Simulation summary

* Fe3Al2Si (space group P-3m1), +2% biaxial strain in the (0001) plane: PBEsol+DMFT computed band gap 0.0 eV
* Au2PSe (space group R-3m): HISS computed band gap 0.0 eV
* trigonal YHfTaO6 (space group P-31c): SOGGA11 computed band gap 4.5 eV
* MnF3 (space group Pm-3m), spins alternating (111) planes: r2SCAN computed band gap 0.0 eV
* orthorhombic NbW (space group Cmmm): BLYP computed band gap 0.0 eV
* monoclinic In2B2PAs3 (space group Cm), -0.75% biaxial strain parallel to (010): HSE06 computed band gap 0.4 eV
* Ge6SnTe8 (space group R-3), +0.75% shear strain between [11-20] and [0001]: r²SCAN+rVV10 (remark: doubtful: the gap is so narrow that the bands may be crossed or inverted) computed band gap 0.0 eV
* MgO (space group R3m): PBE0-1/3 computed band gap 6.7 eV [experiment: MgO (rock salt, Fm-3m): band gap = 7.7 eV]
* orthorhombic Ag2HgSiS4 (space group Pmn2_1), -4.5% biaxial strain parallel to (001): evGW0@r²SCAN computed band gap 1.6 eV
* V3Nb2 (space group R-3m): LDA computed band gap 0.0 eV
* orthorhombic ordered Mg0.25Cd0.75S0.75Se0.25 (space group Pmmm): r2SCAN computed band gap 0.4 eV
* trigonal ordered MoS0.5Te1.5 (space group P3m1), P3m1 configuration, 18% heteroatomic pairs: LAK (remark: doubtful: a label or description may not fit the structure that was computed) computed band gap 0.0 eV
* rhombohedral FeCuS3 (space group R-3): HSE06 computed band gap 0.0 eV
* tetragonal Ba6CaAu (space group I4/mmm): HSE06 computed band gap 0.0 eV
* tetragonal Gd3S2F4 (space group I4/mmm), +3% [001] uniaxial strain, lateral dimensions fixed: HSEsol computed band gap 0.0 eV
* LuFeSi (space group I4/mmm): HSE06 (remark: doubtful: it relaxed to a cell whose proportions differ from the given one's by over 8%) computed band gap 0.0 eV
* orthorhombic dicalcium ruthenate (Ca2RuO4) (space group Cmce), under 16 GPa: PBEsol+DMFT computed band gap 0.0 eV
* BaPtPb (space group P213), on the lattice of BaPtGe: LAK computed band gap 0.0 eV
* Lu2ScAlO6 (space group C2/m), +1.5% uniaxial strain along [010]: PBEsol computed band gap 3.9 eV
* Ba2AlTaO6 (space group Fm-3m): TM computed band gap 3.6 eV
* MgNiSn2O6 (space group R3), spins ferromagnetic: MS2 computed band gap 1.7 eV
* trigonal RaMnTeO6 (space group P312), under 2 GPa: SCAN computed band gap 2.1 eV
* rhombohedral Zr2Ti2Ru3N7 (space group R3m), -1.5% biaxial strain parallel to (0001): HSE06 computed band gap 0.0 eV
* monoclinic K3Nb2S11 (space group C2/c): LDA computed band gap 1.3 eV
* orthorhombic Pb3CdSSe3 (space group Imm2), +2% [100] uniaxial strain: M06-SX computed band gap 1.5 eV
* orthorhombic Au2BiScSe4 (space group Amm2): PBEsol (remark: doubtful: the gap is so narrow that the bands may be crossed or inverted) computed band gap 0.1 eV
* trigonal Au5Ag4Sb (space group P3m1), under 4 GPa: optB88-vdW computed band gap 0.0 eV
* tetragonal Co4CuAg (space group P4/mmm): r2SCAN computed band gap 0.0 eV
* orthorhombic calcium zirconium oxide (space group Pnma), under 12 GPa: GW (G0W0@HSE06) computed band gap 6.5 eV
* trigonal IrCoCu2Al6 (space group P3m1), under +6.75% shear between [0001] and [1-100]: PBEsol computed band gap 0.0 eV
* Rb2CuAuCl2Br4 (space group I4/mmm): HSE06 (remark: doubtful: two programs disagree under PBEsol) computed band gap 1.2 eV
* trigonal Hf2CoCu3Al2 (space group P3m1): r2SCAN computed band gap 0.0 eV